Simulation summary

LuPd2Sn (Fm-3m), 119Sn Mössbauer spectrum / r2SCAN / Sn Mössbauer isomer shift with respect to CaSnO3 or SnO2 1.49 mm/s / Sn Mössbauer ΔEQ 0.00 mm/s